When HgBr2 (Cmc21) is measured, the formation enthalpy is -171 kJ/mol, or -0.591 eV/atom (298 K). At the r²SCAN+D4 level, HgBr₂ (#62) shows a formation energy of -0.55 eV/atom.

According to r²SCAN, TaNiPt (#40) has a formation energy of -0.59 eV/atom.

According to r²SCAN, K₂BaSiO₄ (#31) has a formation energy of -2.65 eV/atom.

According to r²SCAN+U, NaNi₂SbO₆ (#146) has a formation energy of -1.34 eV/atom.

According to r²SCAN, Ti3O4 (I4/mmm) has a formation energy of -3.02 eV/atom.

According to r²SCAN, ordered Hf₁.₅Ti₀.₅NiSi₂ (#8) has a formation energy of -0.87 eV/atom.

At the r²SCAN+U level, Mg₄Mn₅(AsO₄)₆ (#7) shows a formation energy of -2.04 eV/atom.

In experiments on NaAlH4 (I41/a), the formation enthalpy is -115.5 kJ/mol (298 K). According to PBE, tetragonal NaAlH₄ has a formation energy of -0.14 eV/atom.

At the r²SCAN level, CaYFeTe4 (Pmm2) shows a formation energy of -1.08 eV/atom.

According to HSE06, Ba₂FeSbO₆ (#123) has a formation energy of -2.20 eV/atom.

At the PBE level, BaGd₂O₂F₄ (#164) shows a formation energy of -3.77 eV/atom.

At the r²SCAN level, KSeO₃ (#150) shows a formation energy of -1.17 eV/atom.

According to PBE, CaSiBH (#156) has a formation energy of -0.31 eV/atom.

At the PBE level, Re₃S₂Br₂Cl₃ (#12) shows a formation energy of -0.66 eV/atom.

According to r²SCAN, NiMnO(SO₄) (#74) has a formation energy of -1.49 eV/atom.

At the r²SCAN+U level, FrFeSn₂O₆ (#2) shows a formation energy of -1.83 eV/atom.